DFT results

- monoclinic HfO2, F_i-H_i pair, total magnetic moment 1 μB for q = -1 and 0 μB for q = -2, metastable configuration at q = -1: DFT (r2SCAN) (remark: one charge is never the lowest (negative U); the pair isn't bound at some charges; such values missed their lab check) reorganization energy in charge state -1, from the optimized geometry of charge state -2 1.46 eV, Huang–Rhys factor in charge state -1, starting from the geometry of charge state -2 43, effective vibrational quantum ħΩ at charge -1 along the generalized coordinate Q between charge states -1 and -2 30 meV, reorganization energy in charge state -2, from the optimized geometry of charge state -1 1.99 eV, Huang–Rhys factor in charge state -2, starting from the geometry of charge state -1 49, effective vibrational quantum ħΩ at charge -2 along the generalized coordinate Q between charge states -1 and -2 38 meV